First-principles data

r2SCAN meta-GGA predicts that IrRuTi2 (space group Fm-3m, no. 225) has a site-resolved magnetic moment (Ru) of 0.12 Bohr magnetons and a site-resolved magnetic moment (Ir) of 0.06 Bohr magnetons. r2SCAN meta-GGA gives RhNiSc6 (space group I4/mmm, no. 139) a site-resolved magnetic moment (Ni) of 0.32 Bohr magnetons and a site-resolved magnetic moment (Rh) of 0.09 Bohr magnetons. r2SCAN meta-GGA predicts that In4Co2Zr4Mg (space group P2/m, no. 10) has a site-resolved magnetic moment (Mg) of 0.05 Bohr magnetons. r2SCAN meta-GGA gives Fe8MoHf3 (space group R3m, no. 160) a site-resolved magnetic moment (Mo) of 0.45 Bohr magnetons. r2SCAN meta-GGA predicts that Fe3Rh4Ge (space group P4/mmm) has a site-resolved magnetic moment (Rh) of 0.21 Bohr magnetons. r2SCAN meta-GGA predicts that AlRhO2 (space group R-3m) has a site-resolved magnetic moment (Rh) of 0.29 Bohr magnetons. r2SCAN meta-GGA predicts that TlPuO5As (space group C2/c, no. 15) has a site-resolved magnetic moment (Pu) of 3.47 Bohr magnetons. r2SCAN meta-GGA predicts that RhLiCsF6 (space group P312, no. 149) has a site-resolved magnetic moment (Rh) of 0.58 Bohr magnetons. r²SCAN+U gives BaCaVO(PO4)2 (space group P21/c) a site-resolved magnetic moment (V) of 0.72 Bohr magnetons. r2SCAN meta-GGA predicts that Cu2NiMn (space group P4/mmm, no. 123) has a site-resolved magnetic moment (Mn) of 3.82 Bohr magnetons, a site-resolved magnetic moment (Ni) of 0.66 Bohr magnetons and a site-resolved magnetic moment (Cu) of 0.12 Bohr magnetons. r²SCAN+U gives Ni2PtNpO8 (space group Cmmm) a site-resolved magnetic moment (Ni) of 1.56 Bohr magnetons, a site-resolved magnetic moment (Pt) of 0.12 Bohr magnetons and a site-resolved magnetic moment (Np) of 1.12 Bohr magnetons. r²SCAN+rVV10 gives TiCe2Na3Se6 (space group C2/m, no. 12) a site-resolved magnetic moment (Ce) of 1.01 Bohr magnetons and a site-resolved magnetic moment (Ti) of 0.86 Bohr magnetons. r²SCAN+rVV10 predicts that VBeCsTe3 (space group P2_1/m, no. 11) has a site-resolved magnetic moment (V) of 2.08 Bohr magnetons. r2SCAN meta-GGA predicts that AlPd6Mn (space group P4/mmm, no. 123) has a site-resolved magnetic moment (Mn) of 4.14 Bohr magnetons. r2SCAN meta-GGA gives ZnCa4Sr3 (space group P4/mmm, no. 123) a site-resolved magnetic moment (Zn) of 0.09 Bohr magnetons. r2SCAN meta-GGA predicts that RuNi14Ge (space group Amm2, no. 38) has a site-resolved magnetic moment (Ru) of 0.76 Bohr magnetons. r2SCAN meta-GGA predicts that Pd3SbO8 (space group R-3m, no. 166) has a site-resolved magnetic moment (Pd) of 0.15 Bohr magnetons. r2SCAN meta-GGA predicts that Mo5Ta6Ti (space group Cmmm, no. 65) has a site-resolved magnetic moment (Ti) of 0.33 Bohr magnetons. r²SCAN+U predicts that Ba2Bi2CuZnF14 (space group C2/c) has a site-resolved magnetic moment (Cu) of 0.80 Bohr magnetons. r2SCAN meta-GGA gives UHO (space group F-43m, no. 216) a site-resolved magnetic moment (U) of 2.20 Bohr magnetons and a site-resolved magnetic moment (H) of 0.05 Bohr magnetons. r2SCAN meta-GGA gives AgTlKF6 (space group C2, no. 5) a site-resolved magnetic moment (Ag) of 0.59 Bohr magnetons. r2SCAN meta-GGA gives GaCu2CoSc4 (space group R-3m, no. 166) a site-resolved magnetic moment (Co) of 1.30 Bohr magnetons and a site-resolved magnetic moment (Cu) of -0.03 Bohr magnetons. r²SCAN+rVV10 predicts that C7H12ClCuN5O6 (space group P-1, no. 2) has a site-resolved magnetic moment (Cu) of 0.61 Bohr magnetons and a site-resolved magnetic moment (Cl) of 0.07 Bohr magnetons. r2SCAN meta-GGA gives IrCo4Fe3 (space group P4/mmm, no. 123) a site-resolved magnetic moment (Co) of 2.03 Bohr magnetons and a site-resolved magnetic moment (Ir) of 0.89 Bohr magnetons.